Calculations on a freestanding sheet of MoMgF$_6$ (C2/m, monoclinic) (1 layer) with vdW-DF-C09 yield a theoretical band gap of 0.0 eV.
Calculations on Cd₄ZrTiO₈ (cadmium zirconium titanium oxide) (P222₁) with GGA-PBEsol yield a theoretical band gap of 1.8 eV.
Calculations on the (010) surface of Al6PAs5 (Cm) (18.0 Å film) with r2SCAN+D3(BJ) yield a theoretical band gap of 1.3 eV.
Calculations on a ZnPt$_4$Fe(110) slab (P4/mmm, tetragonal) (5.8 Å film) with HSE yield a theoretical band gap of 0.0 eV.